Calculated properties

crystal & symmetry & functional & result \\
\hline
SnPuBr5 & P21/m & r²SCAN+rVV10 & depth of the other spin channel's band edge below the valence band maximum 0.69 eV; width of the fully spin-polarized energy window above the CBM 1.39 eV \\
Nb8W2Mo & C2/m & r2SCAN meta-GGA & bulk modulus 203 GPa \\
La$_6$P$_2$TeS$_3$ & #12 & r²SCAN+rVV10 & spectral position of the reflectivity minimum 650 nm; reflectivity at the dip 7 % \\
CaGeBi & #63 & r²SCAN+rVV10 & plasma frequency 3.96 eV; v$_F$,rms 6.63 ×10⁵ m/s; interconnect figure of merit ρλ 22.4 ×10⁻¹⁶ Ω m²; lowest plasma frequency ω$_p$ 3.33 eV; maximum plasma frequency 4.58 eV; ρ$_{0λ}$ along the best axis 16.6 ×10⁻¹⁶ Ω m² \\
Ti$_4$C$_2$O & #12 & r2SCAN meta-GGA & Ti 3d PDOS at E$_F$ (states/eV/Ti atom) 0.64; C 2p PDOS at E$_F$ (states/eV/C atom) 0.049; O 2p PDOS at E$_F$ (states/eV/O atom) 0.051 \\
BaZn$_3$Al$_3$ & #11 & r2SCAN meta-GGA & V/N 20.8 Å3/atom \\
Rh2Al & Pnma & r2SCAN meta-GGA & spectral width of the hyperbolic regime 0.00 eV; mean ε2 over 800–2500 nm (interband only, no Drude term) 55 \\
Eu$_3$Rh$_2$B$_2$N$_3$ & #139 & r2SCAN meta-GGA & reflectance at 450 nm 38 %; reflectance at 550 nm 42 %; reflectance at 633 nm 49 %; reflectance at 650 nm 49 % \\
LiLaPH & #129 & r2SCAN meta-GGA & occupied H 1s band center relative to the valence band maximum -3.57 eV \\
InHf4S8 & R-3m & r²SCAN+rVV10 & Bader partial charge averaged over In sites 0.85 e; Bader partial charge averaged over Hf sites 2.16 e; Bader partial charge averaged over S sites -1.19 e \\
ZnAu$_2$(CN)$_8$·8H$_2$O & #2 & r²SCAN+rVV10 & average Bader volume per Zn atom 8.7 Å^3; average Bader volume per Au atom 19.9 Å^3; average Bader volume per C atom 11.6 Å^3; average Bader volume per O atom 18.5 Å^3; average Bader volume per N atom 21.8 Å^3; average Bader volume per H atom 1.8 Å^3 \\
Zr$_2$CN & #166 & r2SCAN meta-GGA & spectral position of the reflectivity minimum 530 nm; reflectivity at the dip 16 % \\
Eu2CuTe4 & P-4m2 & r²SCAN+rVV10 & abs(m$_{spin}$) on Eu (SOC) 6.75 μ_B; spin contribution to the total magnetic moment with SOC 13.51 μB per formula unit \\
Mn$_2$CrTi$_3$(PO$_4$)$_6$ & #146 & r²SCAN+U & average Bader volume per Mn atom 11.6 Å^3; average Bader volume per Cr atom 7.7 Å^3; average Bader volume per Ti atom 7.2 Å^3; average Bader volume per P atom 2.8 Å^3; average Bader volume per O atom 15.4 Å^3 \\
Mg$_{14}$SnSi & #187 & r2SCAN meta-GGA & calculated band gap including spin-orbit coupling 0.00 eV \\
Zr$_4$MnNi & #97 & r2SCAN meta-GGA & maximum ρλ over the transport axes 22.8 ×10⁻¹⁶ Ω m² \\